Task: estimate the HSE06 on r²SCAN geometries result for an Li atom inserted into amorphous ZrSiO4 (+1 charge state, Fermi level at the middle of the gap, averaged over supercells using the most stable site in each) (remark: not checked against measurements; a learned potential made the glass).
Answer: solution energy relative to an isolated Li atom -4.61 eV

Task: estimate the PBE0-D3(BJ) on r²SCAN+rVV10 geometries result for one Xe atom in amorphous SiOCN containing 11 atomic percent hydrogen (modeled as Si40O40N18C10H14) (energetically preferred site in one glass model, centered 2.84 Å from the nearest atom of the unperturbed network, closest approach Xe–H at 2.87 Å) (remark: not checked against measurements; the glass is a bond-switching model).
Answer: binding energy of the dissolved species in the host (free gas as zero, negative if bound) -0.43 eV

Q: What does PBEsol on r²SCAN geometries give for the point defect Ag(i) in Zr (P63/mmc, hexagonal) (remark: not checked against measurements)?
A: The solution energy of Ag relative to bulk Ag is 2.31 eV.

Task: estimate the r²SCAN+rVV10 on r²SCAN geometries result for an Cu atom inserted into amorphous ZnSnO3 (+2 charge state, Fermi level at the middle of the gap, averaged over supercells using the most stable site in each) (remark: not checked against measurements; a learned potential made the glass).
Answer: solution energy referenced to bulk Cu -0.69 eV and solution energy relative to an isolated Cu atom -4.83 eV

Q: What does RPBE on rescaled r²SCAN geometries give for the point defect H(i) in CW (P-6m2, hexagonal) (most stable position, H coordination: 3 W + 6 C, H source: H2(g)) (remark: not checked against measurements)?
A: The solution energy without ZPE correction is 0.82 eV and the solution energy including r2SCAN zero-point energy is 0.97 eV.

Q: What does optB86b-vdW on r²SCAN geometries give for the point defect In(Si) in NiSi (Pnma, orthorhombic) (remark: not checked against measurements)?
A: The heat of solution of indium (references: bulk In and bulk Si) is 1.27 eV.

Q: What does PBEsol on r²SCAN geometries give for the point defect Mn(Si) in CoSi2 (Fm-3m, cubic) (chemical-potential range limited by precipitation of the pure elements or by vacancies forming spontaneously, without other compounds as competing phases) (remark: not checked against measurements)?
A: The defect formation energy of dissolved Mn, Co-rich chemical potentials, bulk Mn reference is 0.14 eV and the defect formation energy of dissolved Mn, Si-rich chemical potentials, bulk Mn reference is 1.01 eV.

Task: estimate the PBEsol on r²SCAN geometries result for an extra Al atom in amorphous Si2N2O (charge +1, Fermi level at mid-gap, mean over cells' lowest sites) (remark: not checked against measurements; a learned potential made the glass; the guest binds to a flaw of the glass in some cells; the glass settled further in some cells; this method may prefer other sites).
Answer: solution energy referenced to bulk Al -0.06 eV and solution energy relative to an isolated Al atom -3.87 eV

Task: estimate the PBEsol on r²SCAN geometries result for an Ga atom inserted into amorphous In2O3 (+3 charge state, Fermi level at the middle of the gap, averaged over supercells using the most stable site in each) (remark: not checked against measurements; a learned potential made the glass).
Answer: solution energy referenced to bulk Ga -4.68 eV and solution energy relative to an isolated Ga atom -7.74 eV

Q: What does rev-vdW-DF2 on r²SCAN+rVV10 geometries give for one H2 molecule in BPSG dielectric containing three boron and two phosphorus atoms per 14 silicon atoms (represented by Si28B6P4O75) (energetically preferred site in one glass model, centered 3.09 Å from the nearest atom of the unperturbed network, closest approach H–O at 2.74 Å) (remark: not checked against measurements; the glass is a bond-switching model)?
A: The binding energy of the dissolved species in the host (free gas as zero, negative if bound) is -0.14 eV.

Task: estimate the r2SCAN result for the point defect B(i) in AlRu (Pm-3m, cubic) (lowest-energy site, B coordinated by 2 Al and 4 Ru, B from B2H6 with H2 as by-product) (remark: not checked against measurements).
Answer: solution energy without ZPE correction 0.98 eV and heat of solution with zero-point correction 0.67 eV

Task: estimate the PBEsol on r²SCAN geometries result for an extra Rh atom in amorphous Ni50Ta50 (relaxed from the largest voids, mean over sites) (remark: not checked against measurements; a learned potential made the glass).
Answer: solution energy referenced to bulk Rh -0.49 eV

Task: estimate the RPBE on r²SCAN geometries result for the point defect Al(i) in N5Ta4 (I4/m, tetragonal) (remark: not checked against measurements).
Answer: solution energy of Al relative to bulk Al 0.80 eV

Task: estimate the PBEsol on r²SCAN geometries result for an Cu atom inserted into amorphous Zr61Ni39 (starting positions at the largest voids, after relaxation, mean over sites) (remark: not checked against measurements; a learned potential made the glass).
Answer: solution energy referenced to bulk Cu 0.12 eV

Task: estimate the r²SCAN+rVV10 on r²SCAN geometries result for a single Pb atom inserted into an organosilicate glass network (SiCOH) with a 2:3 ratio of methyl groups to Si atoms (in the 0 charge state, mean over the most stable site of each cell) (remark: not checked against measurements; the glass is a bond-switching model).
Answer: solution energy referenced to bulk Pb 2.19 eV and solution energy relative to an isolated Pb atom -0.90 eV

Q: What does PBEsol on r²SCAN geometries give for an Cu atom inserted into amorphous TaN (starting positions at the largest voids, after relaxation, mean over sites) (remark: not checked against measurements; a learned potential made the glass)?
A: The solution energy referenced to bulk Cu is 0.78 eV.